Within DD-PBE0 on HSE06 geometries, a Zr–H defect pair (Zr_Hf–H_i) in monoclinic HfO2 (charge 0, spin 1/2, about C1 symmetry, nucleus: Hf with 7 O at 2.06 to 2.25 Å, 3.23 Å from the atom with the most spin) (remark: hardly checked against measurements for such a metal; this charge is never the stable one; the isotropic part lacks core polarization) is found to have an isotropic hyperfine coupling constant of ¹⁷⁷Hf of -11.2 MHz and a ¹⁷⁷Hf anisotropic hyperfine parameter b (A∥ = a + 2b) of 3.23 MHz.